compound	symmetry	system	functional	result
Ba₃Sr₃O₂S₄	Cm, #8	-	HSE06	calculated density 4.385 g cm⁻³; average nearest-neighbour interatomic distance 2.826 angstrom; a-axis length 21.87 angstrom; b 4.132 angstrom; lattice constant c 7.403 angstrom; conventional-cell β 109.0 degrees
Ta5Ru	P4/mmm	-	LDA	density of states within about 0.2 eV of the Fermi energy 0.730 states/eV per atom
PtTa2S4Se2	C2/m	-	HSE06+D3(BJ)	average volume per atom 18.9 Å^3/atom
RuCoNiAl3	P4mm	-2% biaxial strain in the (110) plane	r2SCAN	a-axis length 2.916 angstrom; lattice constant c 8.340 angstrom; calculated density 7.022 g cm⁻³; average nearest-neighbour interatomic distance 2.447 angstrom; smallest first-neighbour distance of nickel 2.438 angstrom; largest Ni–ligand distance in the first coordination shell 2.916 angstrom